At the DFT-r2SCAN level, a (10-10)-oriented surface of WRe3C2 (P-6m2) shows a surface energy σ of 3.63 J/m². At the DFT-r2SCAN level, Nb4N5 (P63/mmc) (non-spin-polarized) shows a heat of formation of -1.08 eV atom⁻¹. According to RPBE, a (11-1)-oriented surface of Ag6As4O13F (Cm) (slab: large) (remark: relaxed again to a c axis 11% longer than its try's) has a RPBE-calculated adsorption energy E_ads for OH of 1.77 eV, a RPBE-calculated adsorption energy E_ads for OOH of 4.59 eV and an OH adsorption energy minus OOH adsorption energy using the RPBE functional of -2.83 eV. According to DFT-r2SCAN, a (112)-oriented surface of TaW3B4 (Imm2) has a surface energy σ of 2.68 J/m². According to DFT-r2SCAN, a (010)-oriented surface of BeS (Cc) has a non-dissociative H2 adsorption energy with the r2SCAN functional of -0.27 eV. According to G0W0@r²SCAN, LiAl2SbTe2 (I-4m2) (atoms: as cut) has a computed E_g (G0W0) of 2.48 eV. At the DFT-r2SCAN level, Ni12Au7Ga4 (C2/m) shows a V/N of 13.9 Å3/atom. At the DFT-HSE06 level, SrYScO4 (Pnma) shows a computed smallest valence-to-conduction band separation at the same k-point of 5.27 eV and a computed band gap including spin-orbit coupling of 5.27 eV. At the the study of a molecule's splitting in DFT (r²SCAN, on a path from the gas that only a learned potential relaxed) level, the (100) surface of orthorhombic MgSiN2 (Pna21) (remark: on (100)) shows an energy barrier for dissociating gaseous H2 on the surface (r²SCAN) of 0 eV. According to DFT-r2SCAN, Os3Zn2B2 (P63/mmc) has a magnetic moment per atom of 0.00 μB per atom. According to r²SCAN+rVV10, Rb2Co3Ni6In6Sn5 (R3m) has a Wulff shape elongation of 1, a degree of flatness of the equilibrium particle shape of 2.17, a fraction of the Wulff shape covered by the predominant {hkl} family of 45 %, a surface energy weighted by Wulff facet area fractions of 0.64 J/m², a formation energy at a particle size of 5 nm of 0.010 eV atom⁻¹ and a Wulff crystal sphericity of 0.83. According to DFT-r2SCAN, CsHf2Ti4GaSi9Te2 (P-4m2) has a V/N of 18.1 Å3/atom. At the DFT-r2SCAN level, Tl2MoO4 (Fd-3m) shows a magnetic moment per atom of 0.00 μB per atom. At the DFT-r2SCAN level, NiIrO3 (R3c) shows a maximum local moment m_max of 1.46 μB, a μ_0M_s of 0.23 T, an unsigned degree of spin polarisation at E_F of 100 % and an energy by which FM order is favored over the best competing order of 30 meV per magnetic atom. At the DFT-r2SCAN level, ZnTiGeO5 (Cc) (non-spin-polarized) shows a heat of formation of -2.31 eV atom⁻¹. According to r²SCAN+U, KNi2O4 (R-3m) has a magnetic moment per atom of 0.00 μB per atom. At the DFT-r2SCAN level, Cs3SiF7 (P4/mbm) shows a bulk modulus of 27 GPa. According to DFT-r2SCAN, Yb3Al2Si3O12 (Ia-3d) has a bulk modulus of 172 GPa. According to DFT-r2SCAN, La2Ga3 (Cmcm) has a computed E_g of 0.00 eV. At the HSE06, as a correction to r²SCAN+U+rVV10 level, the (001) surface of NiMo3F20 (P-1) (remark: about 0.7 eV less on a face of like energy) shows an E_vac − E_VBM (HSE06) of 10.53 eV and an EA (HSE06, most stable surface) of 7.80 eV. At the DFT-r2SCAN level, FePt4Cd (P4/mmm) shows a V/N of 15.4 Å3/atom. At the DFT-HSE06 level, Sc3In(SH)4S4 (P3m1) shows a computed band gap including spin-orbit coupling of 2.36 eV. According to r²SCAN+rVV10, a (1-10)-oriented surface of Mg4Sc5In3S16 (P1) has a surface energy σ of 0.79 J/m². At the DFT-r2SCAN level, Sr4Al5SiAsO12 (I-4) shows a density ρ of 3.24 g/cm3, an energy above the convex hull of competing phases of 22 meV atom⁻¹ and a cohesive energy of 6.00 eV atom⁻¹. At the DFT-r2SCAN level, LiAlSnSiN4 (Pc) shows a density ρ of 4.38 g/cm3, an energy above the convex hull of competing phases of 2 meV atom⁻¹ and a cohesive energy of 5.00 eV atom⁻¹. At the DFT-r2SCAN level, TiNbTc (P3m1) shows a V/N of 16.1 Å3/atom. At the DFT-r2SCAN level, Na3Ti3Mo4Si4N16 (Pm) shows a bulk modulus of 123 GPa. At the DFT-r2SCAN level, Sn5V6O24 (R3) shows a magnetic moment per atom of 0.00 μB per atom. At the DFT-r2SCAN level, Ir3Pt19Cu2Si12 (P-42m) shows a shear modulus of 71 GPa and a modulus of elasticity in tension of 192 GPa. At the DFT-r2SCAN level, a (10-17)-oriented surface of CsInO2 (R-3m) (remark: perhaps lowered by a distortion) shows a surface energy σ of 0.24 J/m². According to DFT-r2SCAN, Na2NiAl10O17 (R3m) has a V/N of 10.2 Å3/atom. According to DFT-r2SCAN, the (111) surface of Cu8HfTa7O24 (P2) (remark: perhaps lowered by a distortion) has a surface energy σ of 0.76 J/m².